half-Heusler MgNiSb (element: Sb) was studied in r²SCAN, calibrated, where its δ_IS(¹²¹Sb) equals 1.85 mm/s.